Calculated properties

* Pd8Sn (space group I4/mmm, no. 139), (110) facet, 11.7-Å-thick slab: DFT (PBEsol) density of states within about 0.2 eV of the Fermi energy 1.102 states/eV per atom